{"compound": "Ti4Ru5In", "space_group": "P4/mmm, No. 123", "method": "r2SCAN meta-GGA", "L*": 81, "CIELAB a* (+ red, − green)": 1, "b*": -2, "chroma in the CIE L*a*b* colour space": 3}